Calculated properties

Formula; Symmetry; System; Theory; Remark; CBM effective mass [m₀]
MnCr2O4; I41md; -; DFT (r2SCAN); doubtful; 1.00
Ga₂LuAlO₆; No. 146; under uniaxial strain of +2% in the [0001] direction, other dimensions fixed; DFT (r2SCAN); -; 0.32
ordered Sr₀.₅Ca₀.₅SnO₃; No. 225; external pressure of 2.5 GPa; DFT (r2SCAN); -; 0.24
K2NiF4-type Sr₂SnO₄; No. 139; (110) plane strained biaxially by +1.6%; DFT (r2SCAN); -; 0.36
Sr₂PbSnF₈; No. 99; -; DFT-LDA; -; 0.64
GaAlBN₃; No. 63; -; rev-vdW-DF2; -; 0.38
AlAsO₄; No. 82; (001) plane strained biaxially by +0.8%; DFT (PBE); -; 0.64
Mo2SeS3; -; sheet, -1.6% uniaxial strain along a shortest lattice vector; DFT (PBEsol); doubtful; 0.64
Cs₂BiSbO₄; No. 5; -; DFT (PBE); -; 0.90
ordered CuGa₀.₅Al₀.₅O₂; No. 164; (0001) plane strained biaxially by -1%; DFT (r2SCAN); -; 0.56
W2Mo2S7Se; Cm; -1.2% biaxial strain in the (100) plane; PBE+D3(BJ); doubtful; 0.50
Sn3S5Se; P3m1; at 1 GPa; PBE+D3(BJ); -; 0.33